Q: What does r²SCAN+rVV10 give for EtOH adsorbed on bare amorphous Al2O3 (non-dissociative adsorption, θ = 0.90 nm⁻²) (remark: one small patch, and a learned potential made the glass; at best metastable, as a reacted form is lower in r2SCAN+rVV10)?
A: The d_min(O_ads-Al_surf) is 1.91 Å and the largest Δd(C-O) on adsorption is 0.037 Å.